DFT results

Formula; Space group; Method; Result
Mo2GaC; C2/m; r2SCAN; volume per atom 13.3 Å3/atom
Tl3YSc2Te6; C2/m; r2SCAN+rVV10; "avg. Bader vol. (Tl) 31.3 Å^3; avg. Bader vol. (Y) 16.4 Å^3; avg. Bader vol. (Sc) 12.1 Å^3; avg. Bader vol. (Te) 41.8 Å^3"
Nb4MoIr5; P4/mmm; r2SCAN; "volume-specific absorption cross-section σ_abs/V of a small sphere in H₂O (400–700 nm) 8.2 μm²/μm³; volume-specific absorption cross-section σ_abs/V of a small sphere in H₂O (700–1350 nm) 5.7 μm²/μm³"
La2FePtSi4; Amm2; r2SCAN; "average Bader charge of La 1.48 e; average Bader charge of Fe 0.06 e; average Bader charge of Pt -1.64 e; average Bader charge of Si -0.34 e"
TaPd14Cu; P4/mmm; r2SCAN; total DOS at the Fermi energy calculated with SOC 0.81 per eV per atom
Ta2MnCo; Fm-3m; r2SCAN; "intensity reflection coefficient at 450 nm 55 %; intensity reflection coefficient at 550 nm 53 %; intensity reflection coefficient at 633 nm 50 %; intensity reflection coefficient at 650 nm 50 %"
Y2Ni3AlGe4; P-4m2; r2SCAN; "avg. Bader vol. (Y) 15.1 Å^3; avg. Bader vol. (Ni) 15.0 Å^3; avg. Bader vol. (Al) 7.9 Å^3; avg. Bader vol. (Ge) 20.1 Å^3"
NaEuCr2O8; I-4m2; r2SCAN; "avg. Bader vol. (Na) 8.0 Å^3; avg. Bader vol. (Eu) 14.7 Å^3; avg. Bader vol. (Cr) 7.0 Å^3; avg. Bader vol. (O) 15.9 Å^3"